We ran LAK on r²SCAN geometries on an O atom (bonded to 1 In, 1 Ga and 2 Zn; 3.11 Å from the defect) at interstitial H (charge +1; as a hydroxyl; nearest metals Ga at 2.4 Å, Zn at 2.5 Å, In at 2.7 Å, Ga at 2.8 Å and In at 3.1 Å) in InGaZnO4 with an amorphous structure (remark: such values missed their lab check; a learned potential made the glass) and found that its NQCC C_Q for ¹⁷O is 3.42 MHz.